DFT results

lithium thiogermanate (Li4GeS4) (Cmcm, #63) by SevenNet-0+D3(BJ) (machine-learned potential) => isotropic shear modulus μ (Hill approximation) 13.12 GPa, Hill Young's modulus EH 35.39 GPa, maximum phonon frequency at Γ (simulation cell) 415.0 cm^-1, νH 0.348, longitudinal sound speed in the polycrystalline material 4.888 km s⁻¹, transverse acoustic velocity vT in polycrystalline form 2.359 km s⁻¹